Computed values

A nanosheet of SnTe (uniaxially strained in-plane by -0.75%, normal to a shortest lattice vector) was studied in HSE06@PBE (remark: doubtful: the k-points may have missed a band edge, or a crossing of bands), where its theoretical smallest valence-to-conduction band gap at the same k-point equals 0.889 eV.
Al2BaO6Zr (R32) (P = 8 GPa) was studied in RPBE, where its theoretical smallest valence-to-conduction band gap at the same k-point equals 3.156 eV.